{"formula": "CaGa2B2O7", "sg": "R-3c, #167", "xc": "BEEF-vdW", "electron effective mass [electron masses]": 0.59}
{"formula": "ordered Hg0.5Zn0.5Se0.75Te0.25", "sg": "P-4m2, #115", "case": "iron on the zinc site, 1 out of 8", "xc": "HSE06", "calculated widest gap near the Fermi level [eV]": 0.588, "calculated gap between filled and empty levels [eV]": 0.588, "net spin moment of the cell [μB]": 4, "largest spin moment on one atom [μB]": 3.616}
{"formula": "CaPtAl", "sg": "P4/nmm, #129", "xc": "MACE-MPA-0 (machine-learned potential)", "formation energy [eV per atom]": -0.98}
{"formula": "WIrRh (010)", "sg": "P21/m, #11", "case": "film thickness 6.5 Å", "xc": "GGA-PBEsol", "surface energy [J/m²]": 2.96}
{"formula": "LiMgCu12Al2", "sg": "Imm2, #44", "xc": "r²SCAN", "volume [Å³ per atom]": 12.2}
{"formula": "Pb4SnSSe4 (110)", "sg": "C2/m, #12", "case": "film thickness 8.1 Å", "xc": "GGA-PBEsol", "calculated smallest direct gap [eV]": 0.820}
{"formula": "ordered GaSe0.5S0.5", "sg": "Pmn21, #31", "xc": "HSE06+D3", "calculated smallest direct gap [eV]": 2.240}
{"formula": "HfNb3O6", "sg": "R-3, #148", "case": "zirconium on the hafnium site, 1 out of 4", "xc": "r²SCAN", "lattice constant a [Å]": 8.159, "lattice constant c [Å]": 14.55, "mean distance from the doped site to its 6 nearest neighbours [Å]": 2.107, "change in volume per atom [%]": 0.178}
{"formula": "InGa2AsSb2", "sg": "Cm, #8", "xc": "GGA-PBEsol", "elastic Debye temperature [K]": 246.8}
{"formula": "AuSn2", "sg": "C2/c", "case": "(001) surface, 6.4 Å film", "xc": "HSE06", "calculated band gap [eV]": 0.00, "measured": "bulk AuSn2 (Pbca): band gap 0 eV (a metal, no gap)"}
{"formula": "HfTiSnS6", "sg": "Cm, #8", "case": "free-standing 2D crystal, 3-layer", "xc": "HSE06+D3(BJ)", "remark": "doubtful", "electron affinity [eV]": 5.60}
{"formula": "Ta6Nb5 (001)", "sg": "C2/m, #12", "case": "film thickness 18.5 Å", "xc": "vdW-DF3-opt1", "remark": "doubtful: it includes the strain energy of another functional's geometry", "surface energy [J/m²]": 2.84}
{"formula": "Mg3RuZn8", "sg": "P3m1, #156", "case": "copper on the magnesium site (next to 1 Mg, 3 Ru and 12 Zn), 1 out of 9", "xc": "WC", "density of states within about 0.4 eV of the Fermi level [states/eV per atom]": 0.247}
{"formula": "ordered LiHf0.5Ti0.5RhPb", "sg": "P-4m2, #115", "xc": "r²SCAN", "onset of strong absorption (10 per μm) [eV]": 1.594, "reflectance at 589 nm [%]": 55.16, "refractive index at 589 nm": 5.321, "extinction coefficient at 589 nm": 2.742, "refractive index at 193 nm": 1.170, "extinction coefficient at 193 nm": 2.431}
{"formula": "calcium nitride (11-20)", "sg": "P-3m1, #164", "case": "film thickness 5.8 Å", "xc": "HSE06", "ionization energy [eV]": 3.41}
{"formula": "ZrNbAl4", "sg": "F-43m", "case": "neutral Nb vacancy, 24-atom cell, from the pure elements", "xc": "revTPSS", "remark": "doubtful: it includes the strain energy of another functional's geometry", "formation energy [eV]": 3.12}
{"formula": "V4N3", "case": "film, in (100) orientation,, around 8 Å in thickness", "xc": "GGA-PBEsol", "density of states within about 0.2 eV of the Fermi level [states/eV per atom]": 0.789}
{"formula": "ordered Sn0.5Ge0.5Se0.5Te0.5 (11-20)", "sg": "R3m, #160", "case": "film thickness 8.4 Å", "xc": "HSEsol", "calculated smallest direct gap [eV]": 1.345}
{"formula": "CoPt2Ni3 (10-10)", "sg": "P-3m1, #164", "case": "film thickness 9.1 Å", "xc": "LDA", "magnetic moment [μB per atom]": 0.77}
{"formula": "MnFe6Ga6", "sg": "Immm, #71", "case": "neutral iron vacancy defect (site 2 of 2), pure-element reservoirs, 26-atom supercell", "xc": "r2SCAN+rVV10", "remark": "doubtful: it includes the strain energy of another functional's geometry", "formation energy [eV]": 1.86}
{"formula": "Ba2AgIn2", "sg": "C2/m", "case": "(010) surface, 10.4 Å film", "xc": "HISS", "work function [eV]": 2.91}
{"formula": "Na2CdSTe (11-20)", "sg": "P3m1, #156", "case": "film thickness 4.6 Å", "xc": "PET-OMat-S (machine-learned potential)", "surface energy [J/m²]": 0.23}
{"formula": "Ag3Cu2Al2 (11-20)", "sg": "R3m, #160", "case": "film thickness 4.2 Å", "xc": "LDA", "remark": "doubtful: it includes the strain energy of another functional's geometry", "surface energy [J/m²]": 1.42}
{"formula": "Ga4NP2As", "sg": "Pmm2, #25", "case": "silicon on the arsenic site, 1 out of 4", "xc": "WC", "calculated gap between filled and empty levels [eV]": 0.000}